MoBr4* on the Si-terminated hexagonal MoSi2(10-11) surface was studied in r2SCAN+rVV10//rev-vdW-DF2 (remark: the same calculation in rev-vdW-DF2 missed its lab check on binding energies; the surface itself rearranges), where its adsorption free energy in the harmonic approximation at 200 °C and 10 Pa equals -1.79 eV, its adsorption free energy in the harmonic approximation at 300 °C and 10 Pa equals -1.49 eV and its adsorption free energy in the harmonic approximation at 400 °C and 10 Pa equals -1.20 eV.
the MoF6/Mo(111) adsorption system was studied in RPBE//rev-vdW-DF2 (remark: the same calculation in rev-vdW-DF2 missed its lab check on binding energies), where its adsorption free energy in the harmonic approximation at 200 °C and 10 Pa equals -1.59 eV, its adsorption free energy in the harmonic approximation at 300 °C and 10 Pa equals -1.39 eV and its adsorption free energy in the harmonic approximation at 400 °C and 10 Pa equals -1.19 eV.
the NHNH/Ir(211) adsorption system was studied in optB88-vdW//rev-vdW-DF2 (remark: the same calculation in rev-vdW-DF2 missed its lab check on binding energies), where its adsorption free energy in the harmonic approximation at 200 °C and 10 Pa equals -1.65 eV, its adsorption free energy in the harmonic approximation at 300 °C and 10 Pa equals -1.39 eV and its adsorption free energy in the harmonic approximation at 400 °C and 10 Pa equals -1.14 eV.
Within rev-vdW-DF2, the HN(CH3)2/Ru(10-11) adsorption system (remark: this method missed its lab check on binding energies) is found to have an adsorption free energy in the harmonic approximation at 200 °C and 10 Pa of -0.23 eV, an adsorption free energy in the harmonic approximation at 300 °C and 10 Pa of 0.02 eV and an adsorption free energy in the harmonic approximation at 400 °C and 10 Pa of 0.27 eV.
IrCp(CO)2 adsorbed on Si-terminated IrSi(011) (axes b < a < c) was studied in r2SCAN+rVV10//rev-vdW-DF2 (remark: the same calculation in rev-vdW-DF2 missed its lab check on binding energies), where its adsorption free energy in the harmonic approximation at 200 °C and 10 Pa equals -1.26 eV, its adsorption free energy in the harmonic approximation at 300 °C and 10 Pa equals -0.95 eV and its adsorption free energy in the harmonic approximation at 400 °C and 10 Pa equals -0.65 eV.
adsorbed AlI on Al/Ni-terminated NiAl(110) was studied in optB88-vdW//rev-vdW-DF2 (remark: the same calculation in rev-vdW-DF2 missed its lab check on binding energies), where its adsorption free energy in the harmonic approximation at 200 °C and 10 Pa equals -1.12 eV, its adsorption free energy in the harmonic approximation at 300 °C and 10 Pa equals -0.87 eV and its adsorption free energy in the harmonic approximation at 400 °C and 10 Pa equals -0.62 eV.
cyclo[C(CHCH3)CHCHCHCH] adsorbed on Rh(211) was studied in rev-vdW-DF2 (remark: this method missed its lab check on binding energies), where its adsorption free energy in the harmonic approximation at 200 °C and 10 Pa equals -2.24 eV, its adsorption free energy in the harmonic approximation at 300 °C and 10 Pa equals -1.94 eV and its adsorption free energy in the harmonic approximation at 400 °C and 10 Pa equals -1.65 eV.
CH2CCHCCH adsorbed on Ni/Si-terminated NiSi(010) (axes b < a < c) was studied in r2SCAN+rVV10//rev-vdW-DF2 (remark: the same calculation in rev-vdW-DF2 missed its lab check on binding energies), where its adsorption free energy in the harmonic approximation at 200 °C and 10 Pa equals -3.40 eV, its adsorption free energy in the harmonic approximation at 300 °C and 10 Pa equals -3.06 eV and its adsorption free energy in the harmonic approximation at 400 °C and 10 Pa equals -2.72 eV.